Relaxed structures from a DFT study of a free-standing 0.46 nm thick (0001) film of Ti (P63/mmc); 2 atomic layers

They can include metastable forms, forms that only their symmetry keeps from distorting, and reference structures, such as a clean host or a free molecule. Many lattices were held, and may come from another functional.

A film (2 Ti atoms), relaxed in PBEsol:
2
Lattice="2.9357 0 0 1.4679 2.5424 0 0 0 17.3" pbc="T T F"
Ti 2.936 1.695 7.643
Ti 1.468 0.847 9.657

A film (2 Ti atoms), relaxed in r2SCAN:
2
Lattice="2.9357 0 0 1.4679 2.5424 0 0 0 17.3" pbc="T T F"
Ti 2.936 1.695 7.579
Ti 1.468 0.847 9.721
